VAu5As (No. 123) by GGA-PBEsol (remark: not the ground state) -> incompressibility 132 GPa
Fe2Co (No. 139) by MACE-MPA-0 (machine-learned potential) -> incompressibility 220 GPa